Q: What does GGA-PBEsol give for LaAu2CdGa2 [P-3m1]?
A: The density is 10.59 g/cc, the mean nearest-neighbour (NN) spacing is 2.755 Å, the cell parameter a is 4.472 Å, the c-axis length is 7.105 Å and the average Cd-site bond length (12 nearest neighbors) is 2.993 Å.

Task: estimate the r²SCAN result for Zr2MnRh [Cmmm].
Answer: density 8.393 g/cc and mean nearest-neighbour (NN) spacing 2.774 Å

Task: estimate the r²SCAN result for ordered In0.8Al0.2P0.4Sb0.6 [Imm2].
Answer: density 5.072 g/cc, mean nearest-neighbour (NN) spacing 2.661 Å, cell parameter a 4.384 Å, b-axis lattice constant 4.414 Å, c-axis length 30.91 Å and average P-site bond length (4 nearest neighbors) 2.577 Å

Q: What does r²SCAN give for Al3Sb2Se [Immm]?
A: The density is 5.018 g/cc, the mean nearest-neighbour (NN) spacing is 2.779 Å, the cell parameter a is 3.984 Å, the b-axis lattice constant is 5.603 Å, the c-axis length is 11.96 Å and the average Al-site bond length (6 nearest neighbors) is 2.813 Å.

Task: estimate the r²SCAN result for Cu2SiSe2Te [Imm2].
Answer: density 5.442 g/cc, mean nearest-neighbour (NN) spacing 2.369 Å, cell parameter a 4.007 Å, b-axis lattice constant 11.74 Å, c-axis length 5.717 Å and average Si-site bond length (4 nearest neighbors) 2.438 Å

Task: estimate the r²SCAN result for Ag2TcFCl5 [I4mm].
Answer: density 4.018 g/cc, mean nearest-neighbour (NN) spacing 2.310 Å, cell parameter a 7.501 Å, c-axis length 7.490 Å and average Ag-site bond length (12 nearest neighbors) 3.502 Å

Q: What does r²SCAN give for ordered ZnS0.5Te0.5 [I-42d]?
A: The density is 5.083 g/cc, the mean nearest-neighbour (NN) spacing is 2.429 Å, the cell parameter a is 5.751 Å, the c-axis length is 11.47 Å and the average Zn-site bond length (4 nearest neighbors) is 2.495 Å.

Q: What does r²SCAN give for HfPdAu6 [C2/m] (C2/m-type order, 83% pairs of dissimilar atoms)?
A: The density is 17.44 g/cc, the mean nearest-neighbour (NN) spacing is 2.852 Å, the cell parameter a is 8.872 Å, the b-axis lattice constant is 12.68 Å, the c-axis length is 8.482 Å and the lattice angle β of the conventional cell is 118.6 deg.

Task: estimate the GGA-PBEsol result for MgLi2SiS2Se2 [Pm] (Pm order with 58% unlike pairs).
Answer: density 2.784 g/cc, mean nearest-neighbour (NN) spacing 2.286 Å, cell parameter a 6.815 Å, b-axis lattice constant 7.812 Å, c-axis length 6.900 Å and lattice angle β of the conventional cell 110.5 deg

Task: estimate the HSE result for Cs4CdAs2 [R-3m].
Answer: density 3.834 g/cc, mean nearest-neighbour (NN) spacing 3.184 Å, cell parameter a 6.380 Å, c-axis length 29.26 Å and avg. 1NN shell distance (Cs site) 4.071 Å

Task: estimate the r²SCAN result for Y6IrSe12 [R-3].
Answer: density 5.581 g/cc, mean nearest-neighbour (NN) spacing 2.701 Å, cell parameter a 12.22 Å and c-axis length 11.55 Å

Task: estimate the r²SCAN result for CuPt-ordered InP0.5As0.5 [R3m].
Answer: density 5.142 g/cc, mean nearest-neighbour (NN) spacing 2.581 Å, cell parameter a 4.246 Å, c-axis length 20.82 Å and shortest interatomic distance involving In 2.560 Å

Task: estimate the r²SCAN result for TiAu6Sn [C2/m].
Answer: density 15.54 g/cc, mean nearest-neighbour (NN) spacing 2.859 Å, cell parameter a 9.108 Å, b-axis lattice constant 4.181 Å, c-axis length 8.433 Å and lattice angle β of the conventional cell 116.2 deg

Task: estimate the r²SCAN result for SrLa2Al2Ge4 [P1] (P1 order).
Answer: density 5.540 g/cc, mean nearest-neighbour (NN) spacing 2.731 Å, cell parameter a 6.363 Å, b-axis lattice constant 8.466 Å and c-axis length 9.068 Å

Task: estimate the HSE result for Ge2Se5 [C2/m].
Answer: density 4.724 g/cc, mean nearest-neighbour (NN) spacing 2.448 Å, cell parameter a 13.30 Å, b-axis lattice constant 3.755 Å, c-axis length 9.062 Å and lattice angle β of the conventional cell 122.9 deg

Q: What does r²SCAN+rVV10 give for Ti2TaMoS8 [Pmm2]?
A: The density is 4.543 g/cc, the mean nearest-neighbour (NN) spacing is 2.430 Å, the cell parameter a is 3.297 Å, the b-axis lattice constant is 12.20 Å, the c-axis length is 5.716 Å and the average Ta-site bond length (6 nearest neighbors) is 2.457 Å.

Task: estimate the r²SCAN+D3(BJ) result for Zr2I5F [Amm2].
Answer: density 4.609 g/cc, mean nearest-neighbour (NN) spacing 2.621 Å, cell parameter a 6.324 Å, b-axis lattice constant 12.81 Å, c-axis length 7.438 Å and average F-site bond length (2 nearest neighbors) 2.141 Å

Task: estimate the r²SCAN result for AuPbBi [Fddd].
Answer: density 12.83 g/cc, mean nearest-neighbour (NN) spacing 3.013 Å, cell parameter a 6.109 Å, b-axis lattice constant 9.677 Å, c-axis length 21.48 Å and shortest interatomic distance involving Au 2.918 Å

Task: estimate the r²SCAN result for HfTi2Zn2Al2 [C2/m].
Answer: density 6.691 g/cc, mean nearest-neighbour (NN) spacing 2.661 Å, cell parameter a 8.366 Å, b-axis lattice constant 5.838 Å, c-axis length 9.559 Å and lattice angle β of the conventional cell 102.6 deg

Q: What does r²SCAN give for Ag9Al5Zn [R3]?
A: The density is 7.260 g/cc, the mean nearest-neighbour (NN) spacing is 2.641 Å, the cell parameter a is 7.603 Å, the c-axis length is 16.05 Å and the average Zn-site bond length (11 nearest neighbors) is 2.782 Å.

Q: What does r²SCAN give for PbSnS3 [P4/mbm]?
A: The density is 5.880 g/cc, the mean nearest-neighbour (NN) spacing is 2.643 Å, the cell parameter a is 6.744 Å, the c-axis length is 5.242 Å and the average S-site bond length (2 nearest neighbors) is 2.543 Å.
In experiments on PbSnS3 (orthorhombic, Pnma), the density is 5.96 g/cm³.

Q: What does r²SCAN give for OsO3 [P6/mmm]?
A: The density is 9.562 g/cc, the mean nearest-neighbour (NN) spacing is 1.960 Å, the cell parameter a is 3.605 Å, the c-axis length is 3.676 Å and the average Os-site bond length (8 nearest neighbors) is 2.020 Å.

Task: estimate the HSE result for ordered Ba0.25Ca0.75S [Cmmm] (P-1 ordering).
Answer: density 3.124 g/cc, mean nearest-neighbour (NN) spacing 2.896 Å, cell parameter a 8.355 Å, b-axis lattice constant 11.80 Å and c-axis length 4.161 Å

Task: estimate the r²SCAN result for Zr2PtCo [P2_1/m].
Answer: density 10.25 g/cc, mean nearest-neighbour (NN) spacing 2.668 Å, cell parameter a 5.374 Å, b-axis lattice constant 4.141 Å, c-axis length 6.730 Å and lattice angle β of the conventional cell 109.2 deg